DFT results

AlGa11 (Cm)
functional: HSE
remark: doubtful: the cell and its end members may not have kept one structure
enthalpy of mixing ΔH_mix with respect to pure R-3m gallium and R-3m aluminum: -0.744 meV per atom